| compound | symmetry | theory | mean atomic volume [Å³/atom] |
|---|---|---|---|
| Sr3AlN3 | P63/m | PET-OMat-S (machine-learned potential) | 19.6 |